First-principles data

Within r2SCAN, potassium silver thallium selenide (KAg<sub>2</sub>TlSe<sub>2</sub>) (space group P-3m1, No. 164) is found to have an energy of formation of -0.57 eV per atom. Within r2SCAN, Fe<sub>6</sub>CSi<sub>2</sub> (space group P-62m, No. 189) (FM spin arrangement) is found to have an energy of formation of -0.11 eV per atom. ordered GaInSe<sub>1.5</sub>Te<sub>1.5</sub> (space group P2/m, No. 10) was studied in rVV10, where its energy of formation equals -0.30 eV per atom. Within SevenNet-l3i5 (machine-learned potential), Cu<sub>6</sub>BiSn intermetallic (space group P-6m2, No. 187) is found to have an energy of formation of 0.09 eV per atom. Within vdW-DF-C09, ruthenium chromium antimonide (RuCrSb<sub>2</sub>) (space group Pmc2<sub>1</sub>, No. 26) (remark: doubtful: it includes the strain energy of another functional's geometry) is found to have an energy of formation of 0.13 eV per atom. Hg<sub>5</sub>ZnS<sub>2</sub>Te<sub>4</sub> (space group P3m1, No. 156) was studied in vdW-DF3-opt1 (remark: doubtful: it includes the strain energy of another functional's geometry), where its energy of formation equals -0.14 eV per atom. Ag2CaCl4 (space group C2/m) was studied in r2SCAN, where its energy of formation equals -1.50 eV per atom. Au<sub>2</sub>Mg<sub>3</sub> intermetallic (space group R-3m, No. 166) was studied in SOGGA11 (remark: doubtful: it includes the strain energy of another functional's geometry), where its energy of formation equals -0.28 eV per atom. molybdenum rhenium selenide (MoReSe<sub>4</sub>) (space group P2<sub>1</sub>/m, No. 11) was studied in rev-vdW-DF2, where its energy of formation equals -0.42 eV per atom. Sb<sub>4</sub>SiSe<sub>8</sub> (space group F-43m, No. 216) was studied in SevenNet-0 (machine-learned potential), where its energy of formation equals -0.28 eV per atom. Au<sub>2</sub>C<sub>3</sub>S<sub>3</sub> (space group P-1, No. 2) was studied in WC (remark: doubtful: it includes the strain energy of another functional's geometry), where its energy of formation equals 0.19 eV per atom. Within rev-vdW-DF2, tantalum tungsten platinum selenide (Ta<sub>2</sub>WPtSe<sub>8</sub>) (space group P-6m2, No. 187) is found to have an energy of formation of -0.51 eV per atom. Within LDA, ordered Hf<sub>0.5</sub>Zr<sub>0.5</sub>NbO<sub>4</sub> (space group Cm, No. 8) (remark: doubtful: it includes the strain energy of another functional's geometry) is found to have an energy of formation of -3.33 eV per atom. Hf2Si3N5 (space group I4/mmm) was studied in PBEsol, where its energy of formation equals -0.76 eV per atom. ZrNi2Ge3 (space group I4/mmm) was studied in PET-OMat-S (machine-learned potential), where its energy of formation equals -0.48 eV per atom. Within SG4, BiSn<sub>2</sub>AsSe<sub>2</sub>S<sub>3</sub> (space group Cm, No. 8) is found to have an energy of formation of -0.28 eV per atom. SrAg<sub>2</sub>Pd intermetallic (space group Cmcm, No. 63) was studied in r2SCAN, where its energy of formation equals -0.34 eV per atom. Within LDA, Al<sub>2</sub>B<sub>2</sub>P<sub>3</sub>N (space group P3m1, No. 156) is found to have an energy of formation of -0.55 eV per atom. Within PBEsol, Ba<sub>2</sub>OHI (space group P-1, No. 2) (P-1 ordered phase, 57% dissimilar pairs) (remark: doubtful: it relaxed to a cell whose proportions differ from the given one's by over 8%) is found to have an energy of formation of -1.85 eV per atom. Within MACE-MPA-0 (machine-learned potential), lanthanum tin sulfide (La<sub>6</sub>Sn<sub>3</sub>S<sub>2</sub>) (space group I4/mmm, No. 139) is found to have an energy of formation of -1.06 eV per atom. Na2MgSnS4 (space group I-42m) was studied in PBEsol, where its energy of formation equals -0.97 eV per atom. Ta<sub>2</sub>Ir<sub>5</sub>Co intermetallic (space group Amm2, No. 38) was studied in LDA (remark: doubtful: it includes the strain energy of another functional's geometry), where its energy of formation equals -0.61 eV per atom. Within r2SCAN, SnCdSeTe (space group I-4m2, No. 119) (remark: doubtful: it includes the strain energy of another functional's geometry) is found to have an energy of formation of -0.40 eV per atom. Ti<sub>2</sub>Mn<sub>3</sub>Au intermetallic (space group P6<sub>3</sub>/mmc, No. 194) was studied in MACE-MPA-0 (machine-learned potential), where its energy of formation equals -0.20 eV per atom.